Calculated properties

paraelectric LiNbO3 (R-3c), ε_biax = -3% in the (0001) plane
functional: LDA
E_strained − E_unstrained: 19.63 meV per atom
direction-averaged in-plane stress σip (positive for tension): -10.24 GPa

Hf3Zr4C2N5 (I4mm), (001) biaxial strain, ε∥ = +1.6%, ε⊥ = 0
functional: PET-MAD-S 1.6 (machine-learned potential)
E_strained − E_unstrained: 10.31 meV per atom
direction-averaged in-plane stress σip (positive for tension): 8.144 GPa

Nb3TaO8 (C222), ε_biax = +2% in the (100) plane
functional: PBEsol
E_strained − E_unstrained: 6.845 meV per atom
direction-averaged in-plane stress σip (positive for tension): 4.862 GPa

hollandite KIr4O8 (I4/m), +1% axial strain in the [001] direction
functional: MACE-MPA-0 (machine-learned potential)
E_strained − E_unstrained: 0.779 meV per atom
uniaxial tensile stress (negative in compression): 2.028 GPa

2H-WSe2 (P6_3/mmc), ε_biax = +3% in the (0001) plane
functional: PBE+D3(BJ)
E_strained − E_unstrained: 24.17 meV per atom
direction-averaged in-plane stress σip (positive for tension): 6.253 GPa

ScPb2TaO6 (Pmm2), -3% uniaxial strain along [100]
functional: PBE
E_strained − E_unstrained: 6.086 meV per atom
uniaxial tensile stress (negative in compression): -3.692 GPa

antifluorite Rb2S (Fm-3m), -1% biaxial strain in the (001) plane
functional: r2SCAN
E_strained − E_unstrained: 0.852 meV per atom
direction-averaged in-plane stress σip (positive for tension): -0.331 GPa

cubic double perovskite CoPb2TeO6, (001) biaxial strain, ε∥ = +3%, ε⊥ = 0
functional: PET-OMat-S (machine-learned potential)
remark: not the ground state
E_strained − E_unstrained: 18.54 meV per atom
direction-averaged in-plane stress σip (positive for tension): 6.757 GPa

Ba2NbTiO6 (P4/mmm), sheared by +1.8% between the [100] and [001] axes
functional: PET-OMat-S (machine-learned potential)
E_strained − E_unstrained: 1.340 meV per atom
shear stress σs: 1.719 GPa

YCI, two-dimensional (2D) nanosheet, uniaxial strain of +3% in the sheet plane, transverse to the shortest primitive vector
functional: PET-MAD-S 1.6 (machine-learned potential)
E_strained − E_unstrained: 4.338 meV per atom
uniaxial stress as force per unit width (positive for tension): 1.962 N/m

SrHf5 (P2/m), +1.5% axial strain in the [010] direction
functional: PET-OMAD-S (machine-learned potential)
E_strained − E_unstrained: 1.505 meV per atom
uniaxial tensile stress (negative in compression): 1.349 GPa

InGa2PAs2 (P3m1), +3% [11-20] uniaxial strain, lateral dimensions fixed
functional: PET-OMat-S (machine-learned potential)
E_strained − E_unstrained: 6.768 meV per atom
uniaxial tensile stress (negative in compression): 2.884 GPa

HfZr3O8 (C2/m), -3% uniaxial strain along [010]
functional: PBEsol
E_strained − E_unstrained: 13.87 meV per atom
uniaxial tensile stress (negative in compression): -11.65 GPa

WSiGe (P3212), +1.5% uniaxial strain along [0001]
functional: MACE-MPA-0 (machine-learned potential)
E_strained − E_unstrained: 2.633 meV per atom
uniaxial tensile stress (negative in compression): 3.920 GPa

wurtzite CdS (P63mc), -1% uniaxial strain along [11-20]
functional: Stillinger-Weber (force field)
E_strained − E_unstrained: 0.827 meV per atom
uniaxial tensile stress (negative in compression): -1.070 GPa

NbW3S7Se (Pm), (001) biaxial strain, ε∥ = +2%, ε⊥ = 0
functional: LDA
E_strained − E_unstrained: 12.51 meV per atom
direction-averaged in-plane stress σip (positive for tension): 5.485 GPa

SnC (P6_3mc), (0001) biaxial strain, ε∥ = +3%, ε⊥ = 0
functional: r2SCAN
remark: doubtful
E_strained − E_unstrained: 29.40 meV per atom

Fe2Co3Pt3 (P-4m2), +2.4% axial strain in the [001] direction
functional: MACE-MPA-0 (machine-learned potential)
E_strained − E_unstrained: 4.394 meV per atom
uniaxial tensile stress (negative in compression): 4.555 GPa

ZrGe2N4 (R3m), +3% [0001] uniaxial strain, lateral dimensions fixed
functional: PET-OMAD-S+D3(BJ) (machine-learned potential)
E_strained − E_unstrained: 8.931 meV per atom
uniaxial tensile stress (negative in compression): 8.227 GPa

P, two-dimensional (2D) nanosheet, uniaxially strained by +1.6% along a shortest lattice vector
functional: PET-OMat-S (machine-learned potential)
E_strained − E_unstrained: 2.488 meV per atom
uniaxial stress as force per unit width (positive for tension): 1.329 N/m

LaFe4P12 (Im-3), +1% biaxial strain in the (001) plane
functional: MS2
E_strained − E_unstrained: 3.274 meV per atom
direction-averaged in-plane stress σip (positive for tension): 3.788 GPa

CdHgSTe (P3m1), -1.2% axial strain in the [0001] direction
functional: MACE-MPA-0 (machine-learned potential)
E_strained − E_unstrained: 0.698 meV per atom
uniaxial tensile stress (negative in compression): -0.580 GPa

HfZrSe4 (Pc), ε_biax = +1% in the (010) plane
functional: PBE
E_strained − E_unstrained: 1.744 meV per atom
direction-averaged in-plane stress σip (positive for tension): 1.287 GPa

B2NP (P3m1), +1% [1-100] uniaxial strain, lateral dimensions fixed
functional: MACE-MPA-0 (machine-learned potential)
E_strained − E_unstrained: 0.777 meV per atom
uniaxial tensile stress (negative in compression): 2.759 GPa